Calculated properties

According to r²SCAN+rVV10 with HSE06 band edges, Ta(110) on top of SnSe<sub>2</sub>(0001) (remark: this method failed a lab check: a barrier's change between two metals on one substrate) has an electron barrier of 0.30 eV and a hole barrier of 0.97 eV.
At the r²SCAN+rVV10 with HSE06 band edges level, V<sub>2</sub>C(111) on top of MgO(100) (remark: this method failed a lab check: a barrier's change between two metals on one substrate) shows an electron barrier of 2.32 eV and a hole barrier of 4.38 eV.
At the r²SCAN+rVV10 with HSE06 band edges level, P63/mmc Nd(0001) on R-3m Sr3P2O8(0001) (remark: this method failed a lab check: a barrier's change between two metals on one substrate; 4f levels left out) shows an electron barrier of 2.26 eV and a hole barrier of 5.28 eV.
At the r²SCAN+rVV10 with HSE06 band edges level, Cmcm TaB(111) on P-3m1 Ge2As2Te5(0001) (remark: this method failed a lab check: a barrier's change between two metals on one substrate) shows an electron barrier of 0.04 eV and a hole barrier of 0.42 eV.
According to r²SCAN with hybrid band edges, amorphous Sn0.8Zr0.2O2 on monolayer MoSe2 (remark: a learned potential made the glass; this method failed its lab check) has an electron barrier of -1.094 eV and a hole barrier of 2.785 eV.
At the r²SCAN with HSE06 band edges level, a VP contact to 4H-SiC(0001) (remark: this method failed its lab check) shows an electron barrier of 0.49 eV and a hole barrier of 2.65 eV.
At the r²SCAN+rVV10 with HSE06 band edges level, the Sn(100)/1L ZrNCl junction (remark: this method failed a lab check: a barrier's change between two contacts, against spectra) shows an electron barrier of 0.193 eV and a hole barrier of 2.688 eV.
At the r²SCAN with HSE06 band edges level, a Ni<sub>3</sub>Si contact to CdTe(001) (remark: this method failed its lab check) shows an electron barrier of 0.20 eV and a hole barrier of 1.05 eV.
Experimentally, Cu on SiO2 has a Schottky barrier for electrons of 3.8 eV (metal Fermi level to SiO2 conduction band edge, MOS structure). According to r²SCAN+rVV10 with HSE06 band edges, Cu(001) deposited on quartz-structured SiO<sub>2</sub>(0001) has an electron barrier of 2.25 eV.
At the r²SCAN with HSE06 band edges level, ScGa3 on SiGe(001) (remark: this method failed its lab check) shows an electron barrier of 0.46 eV and a hole barrier of 0.57 eV.
At the r²SCAN+rVV10 with HSE06 band edges level, RuAl(100) on top of Si(100) (remark: this method failed a lab check: a barrier's change between two metals on one substrate) shows an electron barrier of 0.60 eV and a hole barrier of 0.52 eV.
At the r²SCAN with HSE06 band edges level, ScGe on F-terminated diamond(110) (remark: this method failed its lab check) shows an electron barrier of 1.18 eV and a hole barrier of 4.11 eV.
At the r²SCAN+rVV10 with HSE06 band edges level, PtTe(0001) on top of Cu<sub>2</sub>O(111) (remark: this method failed a lab check: a barrier's change between two metals on one substrate) shows an electron barrier of 1.07 eV and a hole barrier of 0.88 eV.
According to r²SCAN+rVV10 with HSE06 band edges, monolayer SnO on Ga(010) (remark: this method failed a lab check: a barrier's change between two contacts, against spectra) has an electron barrier of 1.64 eV and a hole barrier of 2.349 eV.
At the r²SCAN+rVV10 with HSE06 band edges level, Bi(0001) on top of Al<sub>4</sub>C<sub>3</sub>(0001) (remark: this method failed a lab check: a barrier's change between two metals on one substrate) shows an electron barrier of 1.17 eV and a hole barrier of 0.97 eV.
According to r²SCAN+rVV10 with HSE06 band edges, the Ta(110)/1L PdSe<sub>2</sub> junction (remark: the sheet didn't stay whole; this method failed a lab check: a barrier's change between two contacts, against spectra) has an electron barrier of 1.051 eV and a hole barrier of 1.194 eV.